Computed values

Formula & System & Theory & Remark & Intensity-weighted mean harmonic frequency [1/cm] & Harmonic frequency of the deuterated isotopologue (D replacing H) [1/cm] \\
\hline
pristine α-Al2O3(0001) & band of the antisymmetric deformation of CH3 bonded to Si (mixed with the antisymmetric deformation of CH3 bonded to N; 6 modes per cell) at the reacting site after the step SiMe3(NMe2) → SiMe3* + NMe2*, cell area 1.4 nm² & r²SCAN+rVV10 & such values missed their lab check in r2SCAN+rVV10; the product may have lower forms & 1448 & 1044 \\